* CoIr7 (Fm-3m): r2SCAN meta-GGA sizes of spin moments (with spin-orbit coupling, Co) 2.20 μB, net spin moment (with spin-orbit coupling) 3.07 μB per formula unit
* MnSbO4 (Cmmm): r2SCAN+U electron effective mass 7.20 electron masses
* Pt2RhSi (Fmmm): r2SCAN meta-GGA electrons per atom (filled shells, Pt 5d) 8.9, band centre from the Fermi level (filled shells, Pt 5d) -3.93 eV, electrons per atom (filled shells, Rh 4d) 8.3, band centre from the Fermi level (filled shells, Rh 4d) -3.02 eV, electrons per atom (filled shells, Si 3p) 2.6, band centre from the Fermi level (filled shells, Si 3p) -5.43 eV
* DyPS4 (I41/acd): r2SCAN shifted to the HSE06 gap (remark: 4f levels left out) onset of direct absorption at 1 per μm 3.27 eV, theoretical onset above band gap 0.06 eV, onset of direct absorption at 10 per μm 4.14 eV, direct absorption at 589 nm 0.00 per μm, efficiency of an ideal solar cell 0.5 μm thick by direct absorption 2.2 %
* Ba2MgIn2Bi4 (C2/m): r2SCAN+rVV10 interband ε2 (0.5 eV) 17, interband ε2 (0.75 eV) 13, interband ε2 (1 eV) 11, interband ε2 (1.25 eV) 11, interband ε2 (1.5 eV) 13, interband ε2 (2 eV) 20
* CrRhPt (C2/m): r2SCAN meta-GGA elastic constant (C11) 362 GPa, elastic constant (C12) 147 GPa, elastic constant (C13) 141 GPa, elastic constant (C22) 441 GPa, elastic constant (C23) 84.6 GPa, elastic constant (C33) 442 GPa
* Y2Ni4ZnAs3 (P-4m2): r2SCAN meta-GGA elastic constant (C11) 219 GPa, elastic constant (C12) 69.8 GPa, elastic constant (C13) 116 GPa, elastic constant (C33) 188 GPa, elastic constant (C44) 66.6 GPa, elastic constant (C66) 46.8 GPa
* Dy2Rh3Si5 (Ibam): r2SCAN meta-GGA electrons per atom (filled shells, Dy 5d) 2.3, band centre from the Fermi level (filled shells, Dy 5d) -2.98 eV, electrons per atom (filled shells, Rh 4d) 8.4, band centre from the Fermi level (filled shells, Rh 4d) -3.50 eV, electrons per atom (filled shells, Si 3p) 2.7, band centre from the Fermi level (filled shells, Si 3p) -4.03 eV
* KBaFeO3 (Cmce): HSE06 hybrid DFT theoretical least direct gap 4.45 eV
* Pb8Zn(BO3)6 (R-3): HSE06 hybrid DFT theoretical band gap 4.0 eV
* K2Y2US6 (C2/m): r2SCAN+rVV10 shifted to the HSE06 gap onset of direct absorption at 1 per μm 2.80 eV, theoretical onset above band gap 0.05 eV, onset of direct absorption at 10 per μm 4.54 eV, direct absorption at 589 nm 0.00 per μm, efficiency of an ideal solar cell 0.5 μm thick by direct absorption 3.7 %
* BaHgF4 (C2/c): r2SCAN meta-GGA formation energy -2.9 eV per atom